Calculated properties

| Crystal | Symmetry | System | Functional | Remark | Highest Γ-point phonon frequency [1/cm] |
|---|---|---|---|---|---|
| LaIr2Sn2 | I4/mmm | - | GGA-PBEsol | without LO-TO splitting | 226 |
| Rb2BaCd2S4 | C2/m, #12 | - | PET-MAD-S 1.6 (machine-learned potential) | without LO-TO splitting | 286 |
| Ta4Pd | I4/m, #87 | - | HSE06 | without LO-TO splitting | 185 |
| UFe2P2 | P4/nmm, #129 | (001)-plane biaxial strain: +0.5% | GGA-PBEsol | without LO-TO splitting | 465 |
| SrAlBi2 | P4/mmm, #123 | - | PET-OMAD-S (machine-learned potential) | without LO-TO splitting | 156 |
| Pb2TiSiO6 | P4/mmm | - | MACE-MPA-0 (machine-learned potential) | without LO-TO splitting | 687 |
| Al2PAs | P-4m2, #115 | - | r²SCAN | without LO-TO splitting | 418 |
| Fe7Ni3 | C2/m, #12 | - | GGA-PBEsol | without LO-TO splitting | 326 |